DFT results

Task: estimate the r2SCAN+rVV10 result for ZnSnSbP (010) [Cc, monoclinic] (outermost layer Zn, subsurface P).
Answer: empty surface states below conduction bottom 0.31 eV and tensile surface stress averaged over directions 0.4 N/m

Q: What does r2SCAN with HSE06 band edges give for a native oxygen interstitial (Oᵢ) in orthorhombic perovskite LaTmO₃ (under the most favorable growth conditions for the defect) (remark: further charges may be stable)?
A: The formation energy with Fermi level in mid gap is -0.19 eV.

Task: estimate the r2SCAN with HSE06 band edges result for Ti on Bi's site in Bi12TiO20 [I23] (remark: further charges may be stable).
Answer: unpaired electrons (charge +1) 0.00 and unpaired electrons (charge 0) 1

Task: estimate the r2SCAN+rVV10 with HSE06 band edges result for a hydrogen interstitial defect (Hᵢ) in RbSb₂Po₄ [P-1, triclinic] (under the most favorable growth conditions for the defect) (remark: further charges may be stable).
Answer: formation energy with Fermi level at valence band top (charge +1) 1.27 eV and formation energy with Fermi level at valence band top (charge -1) 2.12 eV

Q: What does DD-RSH-CAM give for sulfur-site bromine (BrS) in Zn₂P₂S₆ (zinc phosphorus trisulfide) [C2/m, monoclinic] (crystallographic position 8j, x/a = 0.25, y/b = 0.33, z/c = 0.25)?
A: The transition level above valence band (+1/-1) is 2.12 eV and the transition level below conduction band (+1/-1) is 1.59 eV.

Q: What does r2SCAN+U give for FeB₂O₄ (010) [P-1, triclinic] (outermost layer O, subsurface B, from the bulk band edges)?
A: The electron affinity is 3.00 eV.

Task: estimate the PBE0 result for the complex formed by aluminum-site carbon and aluminum-site zinc (CAl–ZnAl) in alpha-alumina [R-3c, rhombohedral] (remark: C_Al–Zn_Al(-3) has rearranged away from the named sites; the host may rearrange around C_Al–Zn_Al(-3); the host may rearrange around C_Al(-2)).
Answer: binding energy (positive if they attract) (C_Al(-2) + Zn_Al(-1) → C_Al–Zn_Al(-3)) 0.12 eV

Task: estimate the r2SCAN result for Gd₄MgRh (110) [F-43m, cubic] (outermost layer Mg, subsurface Rh, 5 Gd and Gd₆Mg₂Rh₂).
Answer: outer atoms move out from slab middle (Mg) -0.09 Å